Calculated properties

* a-HfO₂ with an OH site density of 6.7 sites/nm², reaction Hf(NMe2)4 → HfC8H24N4(H)* (in which the surface's O-H bond parts, with what it took from the surface in brackets; Hf(NMe2)4 = tetrakis(dimethylamido)hafnium) at a full inhibitor layer of (3-aminopropyl)triethoxysilane (bound by APTES + H* → SiC7H18NO2* + C2H6O; 1.7 per nm²), less one molecule per cell,, cell footprint 1.19 nm²: rev-vdW-DF2//r2SCAN+rVV10 (remark: not checked against measurements; from a constrained structure, not a true saddle; one patch of a glass that a learned potential made; the reference layer relaxed to a lower form) TS energy relative to separated reactants -0.88 eV, activation barrier from the adsorbed state 0.32 eV
* bare TiN(100) slab, reaction MoCl5 → MoCl4* + Cl* at a full inhibitor layer of pentanenitrile (bound by BuCN → C5H8N* + ½ H2; 2.8 per nm²), less one molecule per cell,, cell footprint 1.78 nm²: optB88-vdW//r2SCAN+rVV10 (remark: not checked against measurements; an unconfirmed saddle; its electronic state is in doubt) TS energy relative to separated reactants -4.65 eV, activation barrier from the adsorbed state 0.38 eV, ΔE‡ shift of the TS level by the inhibitor (inhibited − uninhibited, best site on each) 0.42 eV